Computed values

Within DFT (r2SCAN), an H atom (neighbours Zn at 1.85 Å (which has 3 O), In at 1.89 Å (4 O), In at 2.21 Å (5 O); nearest O at 2.70 and 2.74 Å) at an O vacancy holding two H (charge +2; as one H on metal and a hydroxyl; the missing O was bonded to 2 In and 2 Zn; nearest metals Zn at 1.9 Å, In at 2.0 Å, In at 2.3 Å, Zn at 3.0 Å and Zn at 3.5 Å) in amorphous In-Zn oxide (In:Zn = 1:2) (remark: such values missed their lab check, which had only other elements; a learned potential made the glass) is found to have a C_Q(²H) of 0.039 MHz and an asymmetry parameter η of the electric field gradient tensor of 0.72.
Within LAK on r2SCAN geometries, an H atom (neighbours Ga at 1.64 Å (which has 4 O), Ga at 1.65 Å (4 O); nearest O at 2.19 and 2.21 Å) at interstitial H (charge -1; as H on metal; nearest metals Ga at 1.6 Å, Ga at 1.7 Å, Ga at 2.5 Å, Ga at 2.6 Å and Ga at 3.2 Å) in amorphous Ga₂O₃ (a-Ga₂O₃) (remark: such values missed their lab check, which had only other elements; a learned potential made the glass; usually not the lowest form at this charge) is found to have a C_Q(²H) of 0.109 MHz and an asymmetry parameter η of the electric field gradient tensor of 0.05.
Within HSE06 on r2SCAN geometries, an H atom (neighbours Zn at 1.61 Å (which has 3 O), Zn at 1.70 Å (3 O); nearest O at 2.33 and 2.42 Å) at interstitial H (charge -1; as H on metal; nearest metals Zn at 1.6 Å, Zn at 1.7 Å, Zn at 2.7 Å, Zn at 2.8 Å and In at 2.8 Å) in amorphous In-Zn-O with In:Zn = 1:5 (remark: such values missed their lab check, which had only other elements; a learned potential made the glass; usually not the lowest form at this charge) is found to have a C_Q(²H) of 0.051 MHz and an asymmetry parameter η of the electric field gradient tensor of 0.83.
Within LAK on r2SCAN geometries, an H atom (neighbours Zn at 1.91 Å (which has 4 O), In at 1.93 Å (5 O), In at 2.08 Å (6 O); nearest O at 2.45 and 2.46 Å) at interstitial H (charge -1; as H on metal; nearest metals Zn at 1.9 Å, In at 1.9 Å, In at 2.1 Å, In at 3.2 Å and In at 3.3 Å) in In-Ga-Zn oxide (amorphous, 2:2:1 metal atomic ratio) (remark: such values missed their lab check, which had only other elements; a learned potential made the glass; usually not the lowest form at this charge) is found to have a C_Q(²H) of -0.034 MHz and an asymmetry parameter η of the electric field gradient tensor of 0.83.
Within HSE06 on r2SCAN geometries, an H atom (of a hydroxyl; nearest O at 0.968 and 2.78 Å; its O has In at 2.25 Å (which has 6 O), In at 2.37 Å (6 O)) at interstitial H (charge -1; as a hydroxyl; nearest metals In at 2.7 Å, In at 2.7 Å, In at 3.0 Å, In at 3.3 Å and In at 3.5 Å) in In-Ga-Zn oxide (amorphous, 3:1:1 metal atomic ratio) (remark: such values missed their lab check, which had only other elements; a learned potential made the glass; it may ionize in a larger cell; metals trap two of the electrons, and in HSE06 such forms are almost never as stable as charge +1) is found to have a C_Q(²H) of 0.302 MHz and an asymmetry parameter η of the electric field gradient tensor of 0.08.
Within DFT (r2SCAN), an H atom (of a hydroxyl; nearest O at 0.982 and 2.01 Å; its O has Ga at 1.86 Å (which has 4 O), Zn at 1.92 Å (4 O)) at interstitial H (charge +1; as a hydroxyl; nearest metals Ga at 2.4 Å, Zn at 2.4 Å, In at 3.1 Å, Ga at 3.3 Å and Ga at 3.3 Å) in InGaZnO₄ in a low-density amorphous state at 5.24 g/cm³ (remark: such values missed their lab check, which had only other elements; a learned potential made the glass) is found to have a C_Q(²H) of 0.244 MHz and an asymmetry parameter η of the electric field gradient tensor of 0.10.
An H atom (neighbours In at 1.89 Å (which has 5 O), In at 1.90 Å (4 O); nearest O at 2.42 and 2.44 Å) at interstitial H (charge -1; as H on metal; nearest metals In at 1.9 Å, In at 1.9 Å, In at 2.6 Å, In at 2.6 Å and In at 3.8 Å) in amorphous In2O3 was studied in DFT (r2SCAN) (remark: such values missed their lab check, which had only other elements; a learned potential made the glass; usually not the lowest form at this charge), where its C_Q(²H) equals 0.045 MHz and its asymmetry parameter η of the electric field gradient tensor equals 0.48.
Within HSE06 on r2SCAN geometries, an H atom (neighbours In at 1.86 Å (which has 5 O), In at 2.27 Å (5 O); nearest O at 2.73 and 2.73 Å) at an O vacancy holding one H (charge +1; as H on metal; the missing O was bonded to 3 In and 1 Ga; nearest metals Ga at 2.1 Å, In at 2.2 Å, In at 2.3 Å, In at 2.6 Å and Zn at 3.6 Å) in amorphous In-Ga-Zn oxide (In:Ga:Zn = 3:2:1) (remark: such values missed their lab check, which had only other elements; a learned potential made the glass) is found to have a C_Q(²H) of 0.035 MHz and an asymmetry parameter η of the electric field gradient tensor of 0.26.